| Crystal | Symmetry | lab value | Method | Remark | Computed least direct gap [eV] |
|---|---|---|---|---|---|
| Dy2O3 | R-3 | Dy2O3 (Ia-3): band gap 4.9 eV | DFT-HSE06 | 4f levels left out | 5.77 |
| cation-ordered wurtzite Zn3WN4 | - | - | DFT-HSE06 | - | 4.08 |